r²SCAN molecular dynamics run on p(2×2)-reconstructed clean Si(100) with buckled dimers, one impact of a neutral 15 eV Ar atom, incident along the normal, on a line that passes 1.79 Å from Si at the top and 0.84 Å from Si 1.4 Å below the top, slab at 0 K (remark: not checked against measurements; one trajectory, not a mean) finished: kinetic energy of the reflected Ar = 3.05 eV, share of its energy that the reflected Ar keeps = 20.3 %, exit angle of the reflected Ar (from the normal) = 20 degrees, scattering angle of the reflected Ar (from its incident direction) = 160 degrees
r²SCAN run on gallium dangling bond back-bonded to three nitrogen atoms near the interface of SiO₂ on polar Al₀.₂₅Ga₀.₇₅N faces, 0.6 Å into the Al0.25Ga0.75N from interface 1, the metal face, (0001), of Al0.25Ga0.75N against SiO2, total charge +1, reaction: Ga-H + H on an anion → bare Ga + H2 (remark: one path at one site in one model; the reactants have a lower arrangement; only H's modes are counted, with one too many at the saddle; not checked against measurements) finished: zero-point correction to the forward barrier (with hydrogen) = -0.102 eV, zero-point correction to the forward barrier (with deuterium) = -0.072 eV, zero-point correction to the reverse barrier (with hydrogen) = -0.002 eV, zero-point correction to the reverse barrier (with deuterium) = -0.001 eV, zero-point correction to the reaction energy (with hydrogen) = -0.099 eV, zero-point correction to the reaction energy (with deuterium) = -0.070 eV
r²SCAN run on Pb₃AgZr₅ in P6₃/mcm, cell and coordinates from the r²SCAN meta-GGA finished: mean Fermi velocity = 2.85 ×10⁵ m/s
binary-encounter-Bethe (BEB) theory on Hartree-Fock orbitals with an ωB97M-V threshold run on gaseous RhMe(CO)3, name: tricarbonyl(methyl)rhodium (remark: not checked against measurements; Hartree-Fock's electronic state may differ from DFT's) finished: total electron-impact ionization cross section at 70 eV = 15.6 Å², total electron-impact ionization cross section at 100 eV = 15.8 Å², total electron-impact ionization cross section at 200 eV = 13.3 Å², total electron-impact ionization cross section at 500 eV = 8.24 Å², total electron-impact ionization cross section at 1000 eV = 5.11 Å²
r²SCAN run on amorphous indium gallium zinc oxide with an atomic ratio of In:Ga:Zn = 2:1:1, O atom (bonded to 2 In and 2 Zn; 3.82 Å from the defect) at interstitial H (charge +1; as a hydroxyl; nearest metals Zn at 2.2 Å, Ga at 2.4 Å, Zn at 2.4 Å, In at 2.6 Å and In at 2.8 Å) (remark: such values missed their lab check; a learned potential made the glass) finished: quadrupole coupling C_Q of ¹⁷O = 0.99 MHz, field-gradient asymmetry η = 0.56
PBE0-D3(BJ)//ωB97X-D3(BJ) run on the gas-phase dissociation MoCl4(PMe3) → MoCl3(PMe3) + Cl (remark: not checked against measurements; a ground state's spin is unsure) finished: bond dissociation energy at 0 K = 3.39 eV
ωB97M-V/SMD//B3LYP-D4 run on aqueous Si–Si bond cleavage in Si(SiH₃)(OH)₂-SiH₃ (a cluster model of silicon) by H2O with the assistance of H₃PO₄, direct reaction in 1 M etchant without forming an adduct, 3 extra explicit solvent waters (remark: this method missed its lab check) finished: gas-phase electronic part of the Gibbs energy barrier at 25 °C = 17.1 kJ/mol, continuum solvation part of the Gibbs energy barrier at 25 °C = 19.8 kJ/mol, zero-point part of the Gibbs energy barrier at 25 °C = 2.4 kJ/mol, thermal enthalpy part of the Gibbs energy barrier at 25 °C = -1.2 kJ/mol, entropic (-TΔS) part of the Gibbs energy barrier at 25 °C = 55.4 kJ/mol
r²SCAN+rVV10 run on fluorinated β-Ga₂O₃(010), θ(F) = 11.6 nm⁻², ligand transfer F* + SiCl4 → Cl* + SiFCl3, which hands Cl to a top Ga atom (originally bonded to 3 F and 2 O; already with 1 Cl in place of as many F), 1.37 nm² surface cell (remark: the surface is metastable, as it has a lower form) finished: Cl-Ga distance at the transition state (a bond that the reaction forms) = 2.70 Å, Si-F distance at the transition state (a bond that the reaction forms) = 2.26 Å, Si-Cl distance at the transition state (a bond that the reaction breaks) = 2.15 Å, F-Ga distance at the transition state (a bond that the reaction breaks) = 4.46 Å, lower bound on the transition state's imaginary frequency = 86 cm-1
RPBE//rev-vdW-DF2 run on adsorbed SiHCl₂ on the Ni/Si-terminated (111) surface of NiSi at a cyclopentadienyl precoverage of 1.9 nm⁻², surface cell area 1.54 nm² (remark: the same calculation in rev-vdW-DF2 missed its lab check on clean surfaces) finished: formation energy (against HCl(g), SiH4(g) and H2(g)) = -1.92 eV
r²SCAN-D4/SMD//B3LYP-D4 with no outer waters run on electrochemical reduction of [SnF₂(OH)₃(H₂O)]⁻(aq) to [SnF₂(OH)]⁻(aq) + 3 H₂O by 2 e⁻ and 2 H⁺ (remark: the same calculation in ωB97M-V/SMD missed its lab check; the method's mean absolute error on like measurements is 0.26 V) finished: standard reduction potential vs SHE = 0.21 V
transition-state theory on r²SCAN+rVV10 run on amorphous organosilica (SiCOH) with a quarter of its siloxane linkages replaced by Si-CH₂-Si (represented by Si₃₂C₁₆O₄₈H₃₂), reaction Si-O + HBr → Si-Br + H-O of one molecule with one Si-O bond, one typical bond, r = 1.6 Å, θ(Si–O–Si) = 158°, nearest neighbors of attacked Si: 4 O, of leaving O: 2 Si (remark: not checked against measurements; the glass is a bond-switching model; the attacked bond doesn't fully break; no tunnelling or back reaction) finished: log10 of the prefactor in s⁻¹ (including the zero-point term, 900 °C) = 11.9
r²SCAN+rVV10 run on polar orthorhombic (Pca21) Hf0.5Zr0.5O2 with Y on 12.5% of the cation sites and compensating vacancies on 3.12% of the O sites, (001) film at +2% biaxial strain, one quasi-random Hf14Zr14Y4O62 cell finished: mean Born effective charge of Y = 3.94 e, mean Born effective charge of Hf = 5.15 e, mean Born effective charge of Zr = 5.26 e, mean Born effective charge of O = -2.60 e
r²SCAN run on CoSi2 in Fm-3m, Mo on Co's site finished: Bader charge of Mo = -0.13 e, magnetic moment of Mo = 0.0 μB, relaxation volume = 10.3 Å³, shortest Mo-Si distance = 2.36 Å
r²SCAN run on fcc Al(100) surface with one Cl adatom per surface cell, slab supercell with a 128 Å² surface area per side (remark: not checked against measurements) finished: fraction of reflected electrons that keep their in-plane wavevector = 0.91, fraction of electrons reflected into another band = 0.01
vdW-DF2 run on BH₃ on Ir(111) with one fcc-hollow O per four surface Ir atoms in a (2×2) arrangement, undissociated, 0.98 molecules/nm² (remark: at best metastable, as a reacted form is lower in r2SCAN+rVV10) finished: shortest bond from adsorbate B to surface Ir = 2.13 Å
r²SCAN run on H diffusing along the (101̄1)[12̄10] STGB of hcp Ru (remark: this method missed its lab check) finished: energy of the substitutional H above the most stable state of H there = 1.56 eV, energy of the interstitial H above the most stable state of H there = 0.00 eV
DD-r²SCAN run on zircon (ZrSiO₄), silicon–oxygen divacancy, minimum-energy configuration at every charge state (remark: the supercell may bias an open shell's anisotropy; not checked against measurements) finished: slope of the formation energy with tensile biaxial strain in the (001) plane (charge -3, Fermi level at the valence band top) = -85 meV/%, slope of the formation energy with tensile strain under uniaxial stress along [100] (charge -3, Fermi level at the valence band top, minimum over orientations) = -46 meV/%, slope of the formation energy with tensile strain under uniaxial stress along [100] (charge -3, Fermi level at the valence band top, maximum over orientations) = -35 meV/%
rev-vdW-DF2//r²SCAN+rVV10 run on initially bare Ge(100), with buckled dimers (p(2×2)), after adsorbing 0.8 O per nm², reaction H2O(g) → O(surface) + H2(g), 1.28 nm² cell (remark: r2SCAN+rVV10 missed its lab check on metals; a rebuilt layer, which a real surface needn't reach) finished: mean reaction energy (from zero up to this coverage) = -0.03 eV
transition-state theory on optB88-vdW//r²SCAN+rVV10 run on amorphous Si3N4 with 4.3 NH2 and 4.3 NH per nm², reaction [C2H3O2]* + MoF6 → F* + [C2H3O2]MoF5 at a full inhibitor layer of acetic acid (bound by AcOH + NH2* → C2H3O2* + NH3; 4.3 per nm²), 1.16 nm² cell, gas at 10 Pa (remark: not checked against measurements; from a constrained structure, not a true saddle; its edge-sharing tetrahedra may be unusually reactive; one patch of a glass that a learned potential made; the slab has a lower form; with estimated vibrations) finished: log10 of the rate constant of the reaction from the adsorbed state in s⁻¹ (400 °C) = 2.2
LAK + Boltzmann transport with a constant mean free path run on MoSi2-type ZnTi₂, cell and coordinates from the r²SCAN meta-GGA (remark: the same calculation in r2SCAN missed its lab check) finished: apparent carrier density from the size of the mean Hall coefficient at 295 K = 9.25 ×10²² cm⁻³, Hall mobility at 295 K per nm of mean free path = 0.585 cm²/(V s)
HISS run on interstitial hydrogen in amorphous InGaZnO₄ quenched at 270 K/ps, site mean (remark: a learned potential made the glass; not checked against measurements) finished: lowest single-hop barrier (charge +1, the proton moves to another O) = 0.73 eV
r²SCAN+rVV10 run on clean Pt(111), reaction Ru(tmm)(CO)3 → Ru(tmm)(CO)2* + CO* (Ru(tmm)(CO)3 = tricarbonyl(trimethylenemethane)ruthenium) at a full inhibitor layer of bis(dimethylamino)dimethylsilane (bound by SiMe2(NMe2)2 → SiC6H17N2* + ½ H2; 1.2 per nm²), 1.67 nm² supercell finished: reacting Ru-C distance at the transition state = 2.21 Å, reacting Ru-Pt distance at the transition state = 2.78 Å, reacting C-Pt distance at the transition state = 2.05 Å
GGA-PBEsol run on w-GaN:Lu with Lu at 8.33% of cation sites, film orientation (0001), -1% biaxial strain, single quasi-random Ga₄₄Lu₄N₄₈ supercell, mono-domain (remark: not checked against measurements) finished: piezoelectric constant e33 = 0.80 C/m², piezoelectric constant e31 = -0.54 C/m², piezoelectric constant e15 = -0.34 C/m², piezoelectric constant e31,f of a clamped film = -0.79 C/m²
RPBE on rescaled r²SCAN geometries run on vanadium (V) in Im3̄m, vacancy-trapped nitrogen, exposed to NH₃ and H₂ at 1 bar each, equilibrium vacancy population, compound formation suppressed (remark: not checked against measurements; run without spin, though r2SCAN would give the crystal moments; a site further from the vacancy may bind it more; beyond the dilute limit, so only a formal value) finished: log10 of the solubility in N atoms per host atom (400 °C) = -1.7, log10 of the solubility in N atoms per host atom (800 °C) = -0.1